Computed values

ωB97M-V/SMD//B3LYP-D4 run on first transition state in the aqueous cleavage of the B-O bond of BF2-OSi(OH)3 (a cluster model of borosilicate glass) by two HF, 3 further explicit waters, etchant at 1 mol/L, its parts already together, associative path; at this point: B-F forms and 3 H transfers finished: WBI(B–O_leaving) = 0.99, charge of the central B in Knizia's intrinsic atomic orbital scheme = 1.11 e, IAO charge on the leaving O = -0.88 e, B-F WBO (bond being formed) = 0.15
ωB97M-V/SMD//B3LYP-D4 run on transition state in the aqueous cleavage of the B-O bond of [BF3-OSiH3]⁻ (a cluster model of borosilicate glass) by OH⁻, 3 further explicit waters, etchant at 1 mol/L, direct path with no adduct; at this point: B-O forms, B-O breaks and H transfer (remark: continuum solvation is poor at so high a charge) finished: WBI(B–O_leaving) = 0.15, charge of the central B in Knizia's intrinsic atomic orbital scheme = 1.11 e, IAO charge on the leaving O = -1.10 e, B-O WBO (bond being formed) = 0.19
ωB97M-V/SMD//B3LYP-D4 run on intermediate in the aqueous cleavage of the B-O bond of BF2-OSi(OH)3 (a cluster model of borosilicate glass) by F⁻ with NH4⁺, 3 further explicit waters, etchant at 1 mol/L, its parts already together, associative path; at this point: adduct finished: WBI(B–O_leaving) = 0.77, charge of the central B in Knizia's intrinsic atomic orbital scheme = 1.02 e, IAO charge on the leaving O = -0.91 e
ωB97M-V/SMD//B3LYP-D4 run on third transition state in the aqueous cleavage of the B-O bond of B(OH)2-OSi(OH)3 (a cluster model of borosilicate glass) by acid hydrolysis with H3O⁺, 4 further explicit waters, etchant at 1 mol/L, associative path; at this point: B-O breaks and H transfer finished: WBI(B–O_leaving) = 0.35, charge of the central B in Knizia's intrinsic atomic orbital scheme = 0.94 e, IAO charge on the leaving O = -0.81 e